Formula, Symmetry, System, Functional, Remark, Magnetic moment [μB per atom]
Ir4FeSr2Ge3, "P-4m2, tetragonal", uniaxially strained by -1.5% along [110], r2SCAN, -, 0.4
H4CuO2Cl2, "Pmna, orthorhombic", -, r2SCAN+D3(BJ), -, 0.1
FeMnCsO6, "P-31m, trigonal", at the lattice parameters of CsMnOsO6, HSE06, doubtful, 0.6
Fe4USi4, "I4/m, tetragonal", (001)-plane biaxial strain: +1.2%, MS0, not the ground state, 0.2
V2FeGaN, P4/mmm, -, LDA, -, 0.3
SnNi2Co, "P4/mmm, tetragonal", at the lattice parameters of RhNi2Sn, LDA, -, 0.3
InFe6Sb, "P4/mmm, tetragonal", (001)-plane biaxial strain: +1.2%, LDA, -, 1.6
VHfS3Se, "Pm, monoclinic", -, BEEF-vdW, -, 0.2
NiPt4Mn3, "Cmmm, orthorhombic", uniaxially strained by +1.2% along [100], r2SCAN, -, 0.0
Pt2Ni, "Cmmm, orthorhombic", -, SCAN+rVV10, -, 0.5
SrCoPdO6, P-31m, +1% uniaxial strain along [0001], optPBE-vdW, "doubtful: a missing or small moment may come from starting with too little spin, or none", 0.2
Ni2AgIO6, "R3, rhombohedral", (0001)-plane biaxial strain: +2%, GAM, not the ground state, 0.4